First-principles data

NbW3S3Se5 (Cm), -1.5% uniaxial strain along [001], other dimensions held
functional: GFN1-xTB (tight binding)
density of states within about 0.4 eV of the Fermi level: 0.305 states/eV per atom
energy relative to the unstrained cell: 2.060 meV/atom
uniaxial stress, positive in tension: -2.547 GPa